- Pd at the Σ11 (332)[1-10] symmetric tilt grain boundary in fcc Cu, substituting on the most compressed Cu site, one solute atom per 1.20 nm²: DFT (r2SCAN) (remark: this method missed its lab check) segregation energy from a substitutional site in bulk Cu (negative if bound) 0.01 eV